At the harmonic transition-state theory on RPBE//rev-vdW-DF2 level, HCHO* → HCO* + H* on acac-precovered Rh(111) (1.9 acac/nm²) (1.57 nm² cell, acac: acetylacetonate) (remark: any barrier to entering the layer is left out) shows a log10 of the reaction probability per collision from the gas (300 °C, if the layer doesn't block it) of -3.1.

According to harmonic transition-state theory on optB88-vdW//rev-vdW-DF2, the reaction N2H4* → 2 NH2* on Ru(0001) precovered with 2.9 tmm per nm² (1.02 nm² cell, tmm: trimethylenemethane) (remark: the same calculation in rev-vdW-DF2 missed its lab check on clean surfaces' barriers; any barrier to entering the layer is left out) has a log10 of the reaction probability per collision from the gas (300 °C, if the layer doesn't block it) of -2.6.

According to harmonic transition-state theory on rev-vdW-DF2, the elementary step NH3* → NH2* + H* on N(CH3)2-covered Mo(321) with 3.6 preadsorbed N(CH3)2 per nm² (slab area 1.11 × 10⁻¹⁴ cm² per cell) (remark: this method missed its lab check on clean surfaces' barriers; any barrier to entering the layer is left out) has a log10 of the reaction probability per collision from the gas (300 °C, if the layer doesn't block it) of -1.7.

According to harmonic transition-state theory on r²SCAN+rVV10//rev-vdW-DF2, the transfer of one hydrogen atom from HCHO* to the surface, leaving HCO*, on Ir(111) initially covered with 1.9 EtCp groups/nm² (slab area 1.61 × 10⁻¹⁴ cm² per cell) (remark: the same calculation in rev-vdW-DF2 missed its lab check on clean surfaces' barriers; any barrier to entering the layer is left out; the saddle is mainly another motion than the bond's breaking) has a log10 of the reaction probability per collision from the gas (300 °C, if the layer doesn't block it) of 0.0.

At the harmonic transition-state theory on optB88-vdW//rev-vdW-DF2 level, the elementary step Co(CO)3(NO)* → Co(CO)2(NO)* + CO* over the Co/Si termination of CoSi(100) after deposition of 20.5 Co atoms per nm² (slab area 1.17 × 10⁻¹⁴ cm² per cell) (remark: the same calculation in rev-vdW-DF2 missed its lab check on clean surfaces' barriers; may be too fast, as any rise to the separated fragments isn't counted) shows a log10 of the reaction probability per collision from the gas (300 °C) of 0.0.

At the harmonic transition-state theory on RPBE//rev-vdW-DF2 level, the reaction Co(CO)3(NO)* → Co(CO)3* + NO* on Al/Co-terminated CoAl(110) precovered with 4.4 CH3 per nm² (slab area 0.91 × 10⁻¹⁴ cm² per cell) (remark: the barrier may be too high, as the path starts above the reactants' lowest state; the saddle has no imaginary mode on a rigid slab; the layer rearranges into a higher form than its reference, and a lower one may exist; may be too fast, as any rise to the separated fragments isn't counted) shows a log10 of the reaction probability per collision from the gas (300 °C, if the layer doesn't block it) of -8.3.

According to harmonic transition-state theory on RPBE//rev-vdW-DF2, HCN(ads) → CH(ads) + N(ads) on NbSi2(10-12) (Si termination, Cl precoverage 3.9 nm⁻²) (slab area 1.53 × 10⁻¹⁴ cm² per cell) (remark: the barrier may be far too high, as the path may not begin at the reactant's lowest pose; any barrier to entering the layer is left out) has a log10 of the reaction probability per collision from the gas (300 °C, if the layer doesn't block it) of -1.0.

According to harmonic transition-state theory on rev-vdW-DF2, Al(CH3)2Cl(ads) → Al(CH3)Cl(ads) + CH3(ads) on Al3Ti(110) (Al termination, I precoverage 6.4 nm⁻²) (slab area 1.4 × 10⁻¹⁴ cm² per cell) (remark: this method missed its lab check on clean surfaces' barriers; the layer has a lower arrangement that the search missed; the barrier may be too high, as the path starts above the reactants' lowest state; the surface itself rearranges; counts from the reactant's rearranged layer; the top may be too high, as its layer is in a higher form than the reactant's; DFT didn't follow the whole path; may be too fast, as any rise to the separated fragments isn't counted) has a log10 of the reaction probability per collision from the gas (300 °C, if the layer doesn't block it) of -18.7.